Calculations on substitutional Sb on the Si site (SbSi) in low quartz (silicon(IV) oxide) (total magnetic moment 0 μB for q = +1 and 1 μB for q = 0) with r2SCAN + one-dimensional multiphonon theory with HSE06 coupling (remark: one vibration describes it poorly; depends on where the coupling is taken; such values missed their lab check badly, and real capture can be far faster) yield a direct multiphonon capture cross-section at 300 K (hole capture at charge 0) of 1.5e-16 cm². With hybrid DFT (HSE06), we obtain for a Hf monovacancy (VHf) in polar orthorhombic hafnium(IV) oxide in Pca2<sub>1</sub> (charge state -1, total spin 1/2, approximate point group C1) (remark: the state is in doubt; the electron may be partly the host's own) a net spin on all the Hf atoms of 0.01 electrons and a net spin on all the O atoms of 0.99 electrons. Calculations on polar orthorhombic (Pca21) HfO2 with La on 12.5% of the cation sites and F on 6.25% of the anion sites (stress-free, one quasi-random Hf28La4O60F4 cell, uniform polarization reversal with the polar and spacer layers swapping roles) with HSE06 on r2SCAN+rVV10 geometries (remark: not checked against measurements; may be too low, as this method's own top may lie elsewhere; another path to the same state is lower) yield a switching barrier of 55.8 meV per formula unit. Calculations on Ag in an interstitial position (Ag<sub>i</sub>) in C40 moly disilicide (dopant-favourable growth limit, μ_Ag − μ_Ag(elemental) = 0 eV) with r2SCAN with HSE06 band edges (remark: an unsure finite-size correction; a lower state may be missing; not checked against measurements) yield a formation energy with Fermi level at valence band top (charge +1) of 7.12 eV, a formation energy with Fermi level at valence band top (charge -1) of 8.02 eV and a formation energy with Fermi level in mid gap of 7.39 eV. With PBEsol at r2SCAN's lattice, we obtain for Au on Si's site next to interstitial O in diamond cubic Si in Fd-3m (charge 0, Cs symmetry, local vibrational mode: the highest of 2, an asymmetric Si-O-Si stretch) a harmonic wavenumber (64-site cell, one k-point) of 1044 cm-1. Calculations on O-precovered Mo(110) (10.7 O per nm²) with adsorbed MoO<sub>2</sub>Cl<sub>2</sub> (cell cross-section 1.12 nm^2) with rev-vdW-DF2 (remark: the layer rearranges into a higher form than its reference, and a lower one may exist; an adsorbed state may be short-lived; it may split as it lands; the layer has a lower arrangement that the search missed) yield a shortest bond from adsorbate Mo to surface Mo of 2.55 Å, a shortest bond from adsorbate Cl to surface Mo of 2.59 Å, a shortest bond from adsorbate O to surface Mo of 2.03 Å, a longest Mo-Cl bond length within the adsorbate of 2.48 Å and a longest Mo-O bond length within the adsorbate of 2.11 Å. Calculations on an In monovacancy (VIn) in InGaZnO<sub>4</sub> (indium gallium zinc oxide) in P2/m (Ga and Zn ordered in rows, charge -1, spin 1, on the In site with 6 O at a mean 2.19 Å, about C2h symmetry, nucleus: Zn with 5 O at 1.96 to 2.21 Å, 2.02 Å from the atom with the most spin, mean of 2 alike) with hybrid DFT (HSE06) (remark: this charge is never the stable one; the isotropic part lacks core polarization) yield a principal ⁶⁷Zn hyperfine value (smallest in size) of -6.73 MHz, a principal ⁶⁷Zn hyperfine value (middle in size) of -9.51 MHz and a principal ⁶⁷Zn hyperfine value (largest in size) of -9.70 MHz. With optB88-vdW//rev-vdW-DF2, we obtain for CCO* dissociation to C2* + O* at the (111) surface of iridium (remark: the same calculation in rev-vdW-DF2 missed its lab check) an activation barrier from the adsorbed reactant of 3.24 eV. With r2SCAN+rVV10, we obtain for ZB GaN containing 66.7% scandium (cation basis) (fully relaxed Sc<sub>32</sub>Ga<sub>16</sub>N<sub>48</sub> supercell, one special quasi-random structure) (remark: not checked against measurements) an energy relative to the wurtzite phase of 179.5 meV per formula unit. Calculations on an O atom (neighbours Ga at 1.83 Å (which has 4 O), Zn at 1.96 Å (4 O), In at 2.19 Å (6 O), In at 2.40 Å (6 O)) in amorphous InGaZnO_x (In/Ga/Zn molar ratio 5/1/3) (quenched structure 1, no defects, broadening of 1 eV, energy axis shifted so the ZnO peak matches experiment) with r2SCAN with a full core hole (remark: such values missed their lab check; a learned potential made the glass) yield an onset of the O K-edge absorption (where the cross-section reaches 0.25 Mb) of 532.55 eV, a centroid of the O K-edge absorption (over 528 to 548 eV) of 538.59 eV, a peak energy of the O K-edge absorption (1st of 3 peaks) of 534.0 eV, a peak energy of the O K-edge absorption (2nd of 3 peaks) of 536.8 eV and a peak energy of the O K-edge absorption (3rd of 3 peaks) of 539.7 eV. Calculations on the gas-phase dissociative ionization e⁻ + MgMe(NH2) → MgMe + NH2⁺ + 2 e⁻ with ωB97M-V//ωB97X-D3(BJ) (remark: not checked against measurements) yield a thermochemical threshold energy at 0 K of 14.78 eV. With ωB97M-V/SMD//B3LYP-D4, we obtain for the first transition state in the aqueous cleavage of the In-P bond of InCl2(H2O)-PH2 (a cluster model of InP) by HCl (3 further explicit waters, etchant at 1 mol/L, its parts already together, a path on which the metal first binds the new group; at this point: In-Cl forms) a In-P Wiberg bond order (bond to the leaving group) of 0.93, an intrinsic atomic orbital charge on the central In of 1.03 e, an intrinsic atomic orbital charge on the leaving P of -0.22 e and a In-Cl Wiberg bond order (forming bond) of 0.20. With rev-vdW-DF2//r2SCAN+rVV10, we obtain for the reaction MoF6 → MoF5* + F* on bare Ru(0001) (1.01 nm² cell) (remark: r2SCAN+rVV10 missed its lab check on barriers) an activation barrier (from the adsorbed state) of 0.05 eV and a transition-state energy (relative to the separated reactants) of -1.45 eV. Calculations on an H-occupied O vacancy in amorphous In-Zn oxide with In:Zn = 1:1 (averaged over 3 sites with neighbourhood 3 In + 1 Zn) with hybrid DFT (HSE06) (remark: a learned potential made the glass; not checked against measurements) yield a reaction energy per H of filling the vacancy from H2 gas (negative if favourable) (charge +2 when empty and +1 when filled, Fermi level at the conduction band minimum) of -0.13 eV. With r2SCAN+rVV10, we obtain for polar orthorhombic (Pca21) HfO2 with La on 12.5% of the cation sites and Nb on 12.5% of the cation sites (stress-free, one quasi-random Hf24La4Nb4O64 cell) a volume per cation site of 34.45 Å³ and a mean polar displacement of the anions from their fluorite sites of 0.276 Å. Calculations on the reaction AlH(CH3)2Cl* → Al(CH3)2Cl* + H* on Al/Ir-terminated IrAl(110) with RPBE//rev-vdW-DF2 (remark: this method puts whole depositions too far uphill; a bond is so stretched that an adsorbate may be little more than its pieces) yield a reaction energy (each species adsorbed separately) of -0.10 eV.